Task: estimate the r2SCAN result for ScNi3 [P41212].
Answer: volume 12.8 Å³/atom

Q: What does r2SCAN give for Zr₃Zn [Pm-3n]?
A: The bulk modulus is 100 GPa.

Q: What does r2SCAN give for Ta₃Co₂Au₃(001) surface [P4/mmm]?
A: The adsorption energy of whole H2O in r2SCAN is -0.24 eV.

Task: estimate the DD-r2SCANH with spin-orbit coupling result for 3R-WS2 [R3m].
Answer: calculated band gap 1.49 eV
Experiment gives it an optical gap of 2.07 eV (3R).

Q: What does r2SCAN+rVV10 give for MgIn₅ [I4/mcm]?
A: The volume is 25.6 Å³/atom.

Task: estimate the r2SCAN result for CuZn₂NiS₄ [I-42m].
Answer: volume 18.4 Å³/atom

Q: What does r2SCAN give for Mn2CrAl [Fm-3m]?
A: The largest atomic moment is 3.73 μB, the magnetisation is 0.88 T and the size of the spin polarisation at Fermi level is 25 %.

Q: What does HSE06 give for Sr₂ZrSnSi₂O₁₀ [P2₁/c]?
A: The calculated band gap is 5.94 eV.

Q: What does r2SCAN give for Ti₃NbN₄ [Cmmm]?
A: The net magnetic moment is 0.00 μB/atom.

Task: estimate the HSE06 result for ZrTi₂O₆ [P1].
Answer: calculated least direct gap 4.44 eV, calculated band gap with spin-orbit coupling 4.44 eV, density 4.83 g/cm³ and energy above competing phases 46 meV/atom
In the lab, ZrTi2O6 (srilankite, Pbcn) shows a density of 4.77 g/cm³.

Q: What does r2SCAN give for Mg₂ZrSn₂Se₈(011) surface [P2₁2₁2₁]?
A: The surface energy is 0.30 J/m2.

Task: estimate the r2SCAN result for Co₄₇RuSi₂₃B [Pm].
Answer: net magnetic moment 0.53 μB/atom